[r²SCANh] Cd4SSe3 [Pm], -0.8% equibiaxial strain in (001): calculated Eg (direct) = 1.715 eV